We ran PBE+D3(BJ) on a two-dimensional structure of Bi2Sb4Te9 and found that its valence band maximum below the vacuum level is 5.10 eV. When the 2H-Si0.5Ge0.5(10-10) surface (H-capped slab of thickness 6.8 Å) is calculated with PBE0@PBE, the valence band maximum below the vacuum level is 5.27 eV.